Relaxed structures from a DFT study of atomic F adsorbed on Si-terminated C54-TiSi2(111) precovered with 15.4 F per nm²

They can include metastable forms and reference structures, such as a clean host or a free molecule. Learned potentials proposed many of the starting structures, and made any amorphous part.

A slab (F22Si48Ti24), relaxed in rev-vdW-DF2 with the first 30 atoms held:
94
Lattice="11.8869 0 0 -3.2621 11.4608 0 0 0 22.5" pbc="T T F"
Si 0.07 2.651 6
Si 6.014 2.651 6
Si 2.945 6.471 6
Si 8.889 6.471 6
Si -0.123 10.292 6
Si 5.82 10.292 6
Si 3.042 1.896 6.934
Si 8.986 1.896 6.934
Si -0.026 5.716 6.934
Si 5.917 5.716 6.934
Si 2.849 9.536 6.934
Si 8.792 9.536 6.934
Ti 5.072 0.384 7.256
Ti 11.016 0.384 7.256
Ti 2.004 4.204 7.256
Ti 7.947 4.204 7.256
Ti -1.065 8.024 7.256
Ti 4.879 8.024 7.256
Ti -0.968 3.448 8.19
Ti 4.975 3.448 8.19
Ti 1.907 7.269 8.19
Ti 7.85 7.269 8.19
Ti -1.162 11.089 8.19
Ti 4.782 11.089 8.19
Si 1.062 1.936 8.512
Si 7.005 1.936 8.512
Si 3.937 5.757 8.512
Si 9.88 5.757 8.512
Si 0.868 9.577 8.512
Si 6.812 9.577 8.512
Si 4.004 1.202 9.383
Si 9.942 1.186 9.421
Si 0.943 5.028 9.396
Si 6.887 4.984 9.435
Si -2.126 8.846 9.398
Si 3.813 8.823 9.413
Si 2.69 11.087 9.649
Si 2.888 3.445 9.653
Si 8.854 3.458 9.691
Si -0.19 7.269 9.683
Si 5.751 7.271 9.674
Si 8.64 11.112 9.681
Si 5.932 2.649 10.731
Si 0.009 2.657 10.718
Si 2.846 6.493 10.727
Si -0.22 10.306 10.695
Si 5.729 10.281 10.745
Si 8.86 6.514 10.768
Ti 7.937 1.14 10.935
Ti 4.843 4.953 10.912
Ti 1.812 8.817 10.939
Ti 7.789 8.812 10.914
Ti 2.032 1.181 11.008
Ti -1.033 4.976 11.015
Ti 10.84 0.342 11.947
Si 9.825 2.715 11.926
Ti 1.849 4.147 11.883
Si 6.72 6.485 11.911
Ti 4.662 7.959 11.931
Ti 4.87 0.283 11.971
Ti 7.763 4.146 11.96
Ti -1.207 8.03 11.963
Si 0.912 6.551 12.147
Si -2.19 10.41 12.07
Si 4.014 2.742 12.165
Si 3.802 10.384 12.167
F 6.295 7.427 13.332
Si 1.401 1.664 13.393
Si 10.2 5.404 13.401
F -1.47 9.577 13.429
F 6.782 3.251 13.742
F 1.29 3.358 13.743
F 1.363 11.326 13.702
F -0.191 1.32 13.821
F 8.597 5.063 13.817
F -1.798 7.062 13.797
F 3.633 7.341 13.784
F 6.585 10.954 13.752
Si 5.166 3.21 14.15
Si 2.069 6.884 14.158
Si 4.977 10.756 14.162
F 2.158 1.224 14.732
F 4.942 4.702 14.676
F -0.944 4.891 14.728
F 7.912 0.671 14.892
F 1.558 8.111 15.034
F 2.287 5.667 15.156
F 5.053 9.621 15.271
F 5.123 2.265 15.419
F -0.197 10.184 16.086
F 2.338 10.68 16.341
Si 0.948 10.601 17.078
F 3.875 0.54 17.713
F 1.05 9.524 18.224

A slab (F22Si48Ti24), relaxed in rev-vdW-DF2 with the first 30 atoms held:
94
Lattice="11.8869 0 0 -3.2621 11.4608 0 0 0 22.5" pbc="T T F"
Si 0.07 2.651 6
Si 6.014 2.651 6
Si 2.945 6.471 6
Si 8.889 6.471 6
Si -0.123 10.292 6
Si 5.82 10.292 6
Si 3.042 1.896 6.934
Si 8.986 1.896 6.934
Si -0.026 5.716 6.934
Si 5.917 5.716 6.934
Si 2.849 9.536 6.934
Si 8.792 9.536 6.934
Ti 5.072 0.384 7.256
Ti 11.016 0.384 7.256
Ti 2.004 4.204 7.256
Ti 7.947 4.204 7.256
Ti -1.065 8.024 7.256
Ti 4.879 8.024 7.256
Ti -0.968 3.448 8.19
Ti 4.975 3.448 8.19
Ti 1.907 7.269 8.19
Ti 7.85 7.269 8.19
Ti -1.162 11.089 8.19
Ti 4.782 11.089 8.19
Si 1.062 1.936 8.512
Si 7.005 1.936 8.512
Si 3.937 5.757 8.512
Si 9.88 5.757 8.512
Si 0.868 9.577 8.512
Si 6.812 9.577 8.512
Si 4.034 1.215 9.421
Si 9.914 1.188 9.413
Si 0.946 5.007 9.397
Si 6.892 5.024 9.428
Si -2.138 8.828 9.416
Si 3.799 8.843 9.434
Si 8.617 11.112 9.646
Si 2.923 3.43 9.686
Si 8.822 3.48 9.655
Si -0.163 7.287 9.704
Si 5.749 7.275 9.674
Si 2.712 11.085 9.694
Si -0.186 10.373 10.633
Si 0.042 2.651 10.692
Si 5.956 2.697 10.651
Si 2.862 6.462 10.702
Si 8.846 6.522 10.85
Si 5.674 10.282 10.753
Ti 7.737 8.811 10.916
Ti 2.014 1.158 10.983
Ti 7.909 1.152 10.952
Ti -1.065 4.932 10.957
Ti 4.893 4.984 10.957
Ti 1.769 8.774 11.102
Si 9.836 2.687 11.816
Ti 10.83 0.319 11.901
Ti 4.996 0.448 11.9
Ti 1.916 4.023 11.938
Ti 4.674 7.976 11.926
Ti 7.791 4.152 11.952
Si 0.864 6.267 12.024
Ti -0.983 8.044 12.012
Si -2.227 10.348 11.955
Si 4.039 2.722 12.101
Si 6.792 6.573 12.165
Si 3.74 10.428 12.246
F 0.795 8.801 12.922
Si 1.355 1.544 13.372
Si 10.346 5.305 13.389
F -1.678 9.566 13.389
F 6.683 3.449 13.604
F -0.262 1.247 13.748
Si 6.302 1.789 13.722
F 3.369 7.464 13.727
F 1.263 3.2 13.768
F 7.176 6.68 13.761
F -1.664 6.95 13.8
F 6.649 10.929 13.757
F 8.834 4.782 13.871
Si 2.081 6.461 14.035
F 5.595 8.655 13.962
F 0.863 11.152 14.042
Si 5.177 10.245 14.065
F 7.837 1.372 14.171
F 2.877 5.115 14.412
F -0.684 4.824 14.664
F 1.996 1.016 14.75
F 5.595 1.79 15.171
F 1.465 7.024 15.381
Si 0.879 10.482 15.503
F -0.271 9.43 15.633
F 2.285 9.784 15.609
F 4.983 10.478 15.619
F 3.983 0.099 16.622

A slab (F22Si48Ti24), relaxed in rev-vdW-DF2 with the first 30 atoms held:
94
Lattice="11.8869 0 0 -3.2621 11.4608 0 0 0 22.5" pbc="T T F"
Si 0.07 2.651 6
Si 6.014 2.651 6
Si 2.945 6.471 6
Si 8.889 6.471 6
Si -0.123 10.292 6
Si 5.82 10.292 6
Si 3.042 1.896 6.934
Si 8.986 1.896 6.934
Si -0.026 5.716 6.934
Si 5.917 5.716 6.934
Si 2.849 9.536 6.934
Si 8.792 9.536 6.934
Ti 5.072 0.384 7.256
Ti 11.016 0.384 7.256
Ti 2.004 4.204 7.256
Ti 7.947 4.204 7.256
Ti -1.065 8.024 7.256
Ti 4.879 8.024 7.256
Ti -0.968 3.448 8.19
Ti 4.975 3.448 8.19
Ti 1.907 7.269 8.19
Ti 7.85 7.269 8.19
Ti -1.162 11.089 8.19
Ti 4.782 11.089 8.19
Si 1.062 1.936 8.512
Si 7.005 1.936 8.512
Si 3.937 5.757 8.512
Si 9.88 5.757 8.512
Si 0.868 9.577 8.512
Si 6.812 9.577 8.512
Si 3.999 1.218 9.397
Si 9.946 1.187 9.402
Si 0.944 5.04 9.408
Si 6.864 5.033 9.418
Si 3.8 8.83 9.387
Si -2.136 8.823 9.47
Si 2.893 3.458 9.644
Si 8.78 3.476 9.619
Si 2.637 11.127 9.623
Si -0.178 7.264 9.695
Si 5.766 7.314 9.704
Si 8.669 11.111 9.719
Si 2.914 6.505 10.646
Si 0.112 2.721 10.72
Si 5.928 2.664 10.679
Si 8.732 6.384 10.684
Si 5.86 10.327 10.709
Si -0.176 10.318 10.764
Ti 4.863 4.962 10.947
Ti 2.041 1.175 10.971
Ti 7.948 1.158 10.991
Ti -1.06 4.998 10.977
Ti 1.813 8.776 10.968
Ti 7.858 8.784 11.251
Si 9.861 2.744 11.704
Si 3.692 10.359 11.704
Ti 4.911 0.382 11.947
Ti 10.862 0.398 11.95
Ti 7.739 4.13 11.943
Ti 1.964 4.256 11.859
Si 3.932 2.737 12.016
Si 0.938 6.501 12.004
Ti -1.22 7.942 11.987
Ti 4.644 7.994 11.958
Si 6.692 6.478 12.157
Si -2.111 10.547 12.172
F 8.99 8.004 12.928
Si 1.452 1.703 13.386
F 4.593 1.944 13.394
Si 1.299 9.204 13.396
Si 10.364 5.045 13.509
Si 6.849 9.444 13.529
Si 7.661 1.584 13.555
F 3.868 7.005 13.627
F -0.16 1.377 13.736
F 6.946 3.126 13.659
F 1.316 3.365 13.703
F 8.701 4.908 13.744
F 1.082 10.856 13.728
F 6.665 11.1 13.746
F 6.741 6.577 13.799
F -0.238 8.733 13.834
F 5.234 9.069 13.806
F -2.031 10.45 13.81
Si 3.12 5.496 13.853
F -1.263 6.483 14.219
F 6.693 0.679 14.471
F 8.896 1.868 14.544
F -1.017 4.016 14.621
F 4.347 4.722 14.551
F 2.201 1.305 14.733
F 2.143 8.81 14.69
F 7.499 9.05 14.919
F 2.145 5.835 15.078

A slab (F22Si48Ti24), relaxed in rev-vdW-DF2 with the first 30 atoms held:
94
Lattice="11.8869 0 0 -3.2621 11.4608 0 0 0 22.5" pbc="T T F"
Si 0.07 2.651 6
Si 6.014 2.651 6
Si 2.945 6.471 6
Si 8.889 6.471 6
Si -0.123 10.292 6
Si 5.82 10.292 6
Si 3.042 1.896 6.934
Si 8.986 1.896 6.934
Si -0.026 5.716 6.934
Si 5.917 5.716 6.934
Si 2.849 9.536 6.934
Si 8.792 9.536 6.934
Ti 5.072 0.384 7.256
Ti 11.016 0.384 7.256
Ti 2.004 4.204 7.256
Ti 7.947 4.204 7.256
Ti -1.065 8.024 7.256
Ti 4.879 8.024 7.256
Ti -0.968 3.448 8.19
Ti 4.975 3.448 8.19
Ti 1.907 7.269 8.19
Ti 7.85 7.269 8.19
Ti -1.162 11.089 8.19
Ti 4.782 11.089 8.19
Si 1.062 1.936 8.512
Si 7.005 1.936 8.512
Si 3.937 5.757 8.512
Si 9.88 5.757 8.512
Si 0.868 9.577 8.512
Si 6.812 9.577 8.512
Si 4.006 1.192 9.41
Si 9.927 1.186 9.412
Si 0.963 5.024 9.404
Si 6.893 5.011 9.419
Si -2.13 8.821 9.427
Si 3.82 8.835 9.408
Si 2.898 3.43 9.662
Si 8.831 3.477 9.657
Si -0.176 7.273 9.681
Si 5.75 7.269 9.664
Si 2.695 11.088 9.672
Si 8.62 11.099 9.69
Si 5.955 2.663 10.641
Si 0.039 2.683 10.694
Si 2.89 6.475 10.7
Si 8.821 6.491 10.805
Si -0.216 10.291 10.761
Si 5.683 10.285 10.753
Ti 7.926 1.149 10.944
Ti 4.899 4.958 10.931
Ti 1.845 8.793 10.945
Ti 7.748 8.802 10.931
Ti 1.983 1.146 10.968
Ti -1.025 4.995 10.988
Si 9.845 2.738 11.839
Ti 4.925 0.392 11.902
Ti 10.782 0.364 11.93
Ti 1.916 4.127 11.934
Ti 7.752 4.112 11.95
Ti 4.702 7.979 11.919
Si 3.959 2.675 11.975
Ti -1.128 7.982 11.996
Si 0.969 6.503 12.124
Si 6.791 6.535 12.135
Si -2.257 10.357 12.123
Si 3.711 10.413 12.218
Si 1.333 1.609 13.376
Si 10.261 5.365 13.407
F 6.652 3.391 13.562
F 0.661 11.002 13.622
F 1.09 3.269 13.673
F -1.96 6.992 13.747
F -0.11 8.804 13.66
F -0.259 1.23 13.773
F 7.068 6.583 13.752
F 3.753 7.184 13.768
F -2.222 10.279 13.781
F 6.477 11.128 13.81
Si 5.984 1.838 13.877
F 8.789 4.723 13.868
F 2.997 4.854 13.93
F 5.735 8.743 13.863
Si 2.339 6.354 14.033
Si 5.102 10.25 14.072
F 7.336 1.264 14.587
F 2.037 8.904 14.606
F 2.094 1.245 14.73
F -0.744 5.015 14.701
Si 0.757 9.865 14.856
F 5.053 2.255 15.108
F 1.98 6.475 15.566
F 4.832 10.315 15.624
F 1.547 10.916 15.79
F -0.378 9.481 15.892

A slab (F21Si48Ti24), relaxed in rev-vdW-DF2 with the first 30 atoms held:
93
Lattice="11.8869 0 0 -3.2621 11.4608 0 0 0 22.5" pbc="T T F"
Si 0.07 2.651 6
Si 6.014 2.651 6
Si 2.945 6.471 6
Si 8.889 6.471 6
Si -0.123 10.292 6
Si 5.82 10.292 6
Si 3.042 1.896 6.934
Si 8.986 1.896 6.934
Si -0.026 5.716 6.934
Si 5.917 5.716 6.934
Si 2.849 9.536 6.934
Si 8.792 9.536 6.934
Ti 5.072 0.384 7.256
Ti 11.016 0.384 7.256
Ti 2.004 4.204 7.256
Ti 7.947 4.204 7.256
Ti -1.065 8.024 7.256
Ti 4.879 8.024 7.256
Ti -0.968 3.448 8.19
Ti 4.975 3.448 8.19
Ti 1.907 7.269 8.19
Ti 7.85 7.269 8.19
Ti -1.162 11.089 8.19
Ti 4.782 11.089 8.19
Si 1.062 1.936 8.512
Si 7.005 1.936 8.512
Si 3.937 5.757 8.512
Si 9.88 5.757 8.512
Si 0.868 9.577 8.512
Si 6.812 9.577 8.512
Si 4.025 1.196 9.403
Si 9.932 1.175 9.391
Si 6.857 5.028 9.427
Si 0.956 5.058 9.413
Si 3.815 8.857 9.395
Si -2.149 8.816 9.465
Si 2.895 3.452 9.649
Si 8.772 3.485 9.607
Si -0.177 7.292 9.736
Si 5.777 7.303 9.677
Si 2.699 11.089 9.694
Si 8.651 11.116 9.709
Si 2.897 6.518 10.642
Si 0.139 2.743 10.719
Si 5.931 2.657 10.686
Si 8.714 6.38 10.714
Si 5.791 10.308 10.665
Si -0.165 10.322 10.755
Ti 7.936 1.129 11.002
Ti 2.048 1.188 10.957
Ti 4.855 4.947 10.962
Ti -1.059 4.993 10.959
Ti 1.825 8.806 10.986
Ti 7.809 8.757 11.152
Si 9.874 2.714 11.645
Ti 10.839 0.377 11.945
Ti 7.759 4.098 11.947
Ti 1.978 4.282 11.873
Ti 4.712 8.02 11.865
Ti 4.932 0.362 11.968
Si 3.932 2.726 12.02
Si 0.936 6.541 12.037
Ti -1.304 7.951 12.028
Si 3.795 10.341 12.051
Si -2.097 10.577 12.125
Si 6.685 6.452 12.21
F 8.753 8.321 12.88
Si 1.422 1.704 13.365
F 4.594 1.948 13.405
Si 10.368 5.119 13.446
Si 1.266 9.241 13.409
Si 7.647 1.558 13.545
F 3.93 7.103 13.618
Si 5.781 9.428 13.607
F 6.823 10.75 13.645
F -0.207 1.381 13.711
F 6.984 3.106 13.709
F 1.303 3.365 13.692
F 8.758 4.774 13.768
Si 3.215 5.565 13.828
F 6.912 6.534 13.832
F -0.283 8.805 13.842
F -2.136 10.488 13.765
F 1.058 10.891 13.764
F -1.548 6.702 13.934
F 6.686 0.716 14.533
F 8.966 1.713 14.464
F 4.487 4.809 14.47
F 2.152 1.296 14.72
F -0.846 4.406 14.703
F 2.093 8.82 14.709
F 2.281 5.854 15.096
F 5.641 9.223 15.177
